Computed values

[hybrid DFT (HSE06)] Mg₂SnGe₂O₈ [C2/m]: density = 5.170 g/cm³, mean distance to the nearest neighbour = 1.934 Å, lattice constant a = 10.40 Å, lattice constant b = 5.756 Å, lattice constant c = 5.056 Å, β of the conventional cell = 110.8 °
[WC] Ti₅In₂Sb(1 0 0) [I4/mmm], 10.4 Å film (remark: doubtful: it includes the strain energy of another functional's geometry): surface energy = 1.6 J/m²
[DFT-PBEsol] ScTi₅Co₆ [Immm]: energy of formation = -0.4 eV per atom
[DFT (r2SCAN)] ZnVO₃ [Pnma]: density of states within about 0.4 eV of the Fermi level = 0.211 states/eV per atom, spin polarisation near the Fermi level = 99.82 %, largest spin moment on one atom = 0.895 μB
[r²SCAN0] YTiSi₂O₇ [C2] (remark: doubtful): calculated widest gap near the Fermi level = 4.583 eV
[hybrid DFT (HSE06)] Sc₂CrReCSi₂ [P1]: calculated band gap = 0.0 eV
[r²SCAN+rVV10] CaInClBr2 [Cmcm], neutral Br vacancy, 30-atom cell, from the pure elements: defect formation energy = 4.2 eV
[DFT (r2SCAN)] BaCuO₄ [P-1]: volume = 14 Å³ per atom
[DFT (r2SCAN)] Mg₂RuIn(0001) [P6₃/mmc], 4.2 Å film: work function = 3.3 eV
[DFT-PBEsol] Rb2RhF6 [P-3m1]: energy of formation = -2.2 eV per atom
[CHGNet 0.3.0 (machine-learned potential)] TiRh3 [Pm-3m], (111) surface, 11.0 Å film: surface energy = 1.3 J/m²
[r²SCAN+D3(BJ)] Hf2ZrVS8 [P2/m], Cl substituting for S (next to 2 Hf and 1 V), 1 in 16 (remark: doubtful): spin polarisation near the Fermi level = 90.16 %, net spin moment of the cell = 3 μB
[DFT-PBEsol] Mg₂La₃C [P2/m]: volume = 27 Å³ per atom
[rVV10] LiTlCl4 [C2/m], sheet, 1 layer: cleavage energy = 0.2 J/m²
[WC] ZnWO₄(0 1 0) [P2₁/c], 7.0 Å film: ionization potential = 7.1 eV
[DFT-PBEsol] LaGaSbBi [P2₁], Sn_Bi defect, 1 in 8 (remark: doubtful): substitution energy = 0.2 eV